| formula | space group | system | theory | remark | result |
|---|---|---|---|---|---|
| GaN | - | gallium vacancy defect adjacent to a fluorine interstitial (v_Ga–Fᵢ) | HSE06 | v_Ga–F_i(0) can rearrange into a lower defect; v_Ga–F_i can rearrange into a lower defect; another spin is within 0.1 eV | net spin moment (charge 0) 2 μB |
| monoclinic HfO2 | P21/c | Ca on Hf's site next to Si on Hf's site | HSE06 | some electrons of Ca_Hf–Si_Hf(-4) may be the host's own; Ca_Hf–Si_Hf(-4) may not be converged | net spin moment (charge -4) 0 μB |